- BeMnHfO4 (space group Pnma): r2SCAN+U theoretical density 6.51 g/cm^3, energy relative to the most stable decomposition products 105 meV per atom
- BaAg2GeS4 (space group Ama2): r2SCAN+rVV10 ΔH_f -0.91 eV atom⁻¹
- NdCuSi (space group P63/mmc): r2SCAN ΔH_f -0.68 eV atom⁻¹
- ZrCuAs2 (space group P4/nmm): r2SCAN theoretical density 7.47 g/cm^3, energy relative to the most stable decomposition products 44 meV per atom, cohesive energy E_c 4.50 eV atom⁻¹, total density of states (TDOS) at E_F 0.44 per eV per atom
- TaNi6Be (space group Fm-3m): r2SCAN mean atomic volume 11.0 Å³ per atom
- UHf3C4 (space group R-3m): r2SCAN incompressibility 227 GPa
- rock-salt MgS (space group Fm-3m), Cu incorporated on the Mg sublattice (Cu_Mg): r2SCAN, against HSE06's band edges E_C − E_D 3.09 eV, acceptor ionization energy 1.56 eV, Cu defect level depth (deepest level) 1.56 eV
- corundum-type Ti2O3 (space group R-3c): r2SCAN theoretical density 4.63 g/cm^3, cohesive energy E_c 6.74 eV atom⁻¹, total density of states (TDOS) at E_F 0.215 per eV per atom; vs experiment: density = 4.49 g/cm³ (corundum), cohesive energy = 6.641 eV per atom (heats of formation)
- BiGeTaO6 (space group P312): r2SCAN incompressibility 159 GPa
- Ca5V4O15 (space group P321): r2SCAN electronic dielectric permittivity ε_el (r2SCAN meta-GGA) 6.04
- CsNbWO5F2 (010) surface (space group Pmn21): r2SCAN+rVV10 E_surf 0.36 J/m^2
- GdSc15O24 (space group C2): r2SCAN ΔH_f -3.84 eV atom⁻¹
- Mg2SbN3 (space group C2/c): r2SCAN net spin moment 0.00 μB/atom
- Ba6SrO7 (space group R-3): HSE06 computed direct band gap 3.50 eV, computed band gap with SOC 3.45 eV
- LaCu4P3 (space group P4/nmm): r2SCAN theoretical density 6.56 g/cm^3, energy relative to the most stable decomposition products 11 meV per atom, cohesive energy E_c 4.27 eV atom⁻¹, total density of states (TDOS) at E_F 0.14 per eV per atom
- Nb (110) surface (space group Im-3m): r2SCAN E_surf 2.21 J/m^2; vs experiment: Nb (Im-3m): mean surface energy = 2.1 J/m² (high temperature, near melting point)
- BaTa2O6 (space group P-31m): r2SCAN self-trapping energy for holes 0.78 eV, energy of the self-trapped hole level above the valence band maximum 2.51 eV
- FeRuIrGe (space group P4/nmm): r2SCAN theoretical density 12.94 g/cm^3, energy relative to the most stable decomposition products 60 meV per atom, cohesive energy E_c 5.68 eV atom⁻¹, total density of states (TDOS) at E_F 0.60 per eV per atom
- Ba4Nb12O19 (space group Pmmm): r2SCAN surface energy of the most stable facet and termination 0.53 J/m^2
- BaLa12Sn2TcO24 (space group R-3): r2SCAN mean atomic volume 17.2 Å³ per atom
- MnPd5Cd4 (space group P4/mmm): r2SCAN incompressibility 130 GPa
- Ag2Al3C (01-12) surface (space group P-3m1): r2SCAN E_surf 0.98 J/m^2
- K2Ni3C14Te4 (space group P6/m): r2SCAN net spin moment 0.00 μB/atom
- NaTiTa2N4 (space group R-3m): r2SCAN net spin moment 0.00 μB/atom
- CdHf2Zr2N3 (space group P63/mmc): r2SCAN modulus of rigidity (G) 102 GPa, E 258 GPa
- Ag15Cd8ZnAlGe7Se32 (space group P1): HSEsol ΔH_f -0.41 eV atom⁻¹
- Ni3Al2Si3 (space group P4/nmm): r2SCAN modulus of rigidity (G) 86 GPa, E 219 GPa
- RbLi2Sc3O6 (space group P63/mmc): G₀W₀@r2SCAN computed G₀W₀ gap 6.22 eV
- Tl11CuPa4F32 (space group Cm): PBE0 (remark: without LO-TO splitting) highest phonon wavenumber at q = 0 (without LO–TO splitting) 554 cm-1
- VMnP (001) surface (space group P4/nmm): r2SCAN+rVV10 E_surf 2.06 J/m^2
- Cu(NO3)2 (space group P41212): r2SCAN+U+rVV10 ΔH_f -0.39 eV atom⁻¹; vs experiment: Cu(NO3)2 (orthorhombic): formation enthalpy = -302.9 kJ/mol
- Ga9Ge2BiAs6 (space group C2): r2SCAN net spin moment 0.00 μB/atom